the aqueous cleavage of the Si-N bond of Si(NHSiH3)(NH2)2-NH2 (a cluster model of silicon nitride) by H2F3⁻, 3 further explicit waters, etchant at 1 mol/L, associative path; ωB97M-V/SMD//B3LYP-D4 (remark: this method missed its lab check; ωB97M-V's Si-N barriers are far below those from measured etch rates); gas-phase electronic contribution to ΔG‡ at 25 °C: 23.0 kJ/mol; implicit-solvent correction to the activation free energy at 25 °C: 22.5 kJ/mol; zero-point component ΔE_ZPE of the Gibbs activation energy at 25 °C: -13.8 kJ/mol; ΔH‡_thermal (25 °C, excl. ZPE): 5.5 kJ/mol; entropy correction (-TΔS) to the Gibbs activation energy at 25 °C: -13.9 kJ/mol
wurtzite aluminium nitride, Al-site Hf next to interstitial N, charge +1, spin 1/2, about C1 symmetry, nucleus: N with 1 N at 1.34 Å, 1 Al at 1.80 Å and 1 Hf at 2.05 Å, part of the defect and with the most spin; PBEsol on HSE06 geometries; a_iso(¹⁴N): 14.6 MHz; dipolar hyperfine coupling T of ¹⁴N (A∥ = A_iso + 2T): 25.4 MHz; e²Qq/h (¹⁴N): -3.84 MHz; site spin magnetisation (Voronoi-cell integration): 0.493 electrons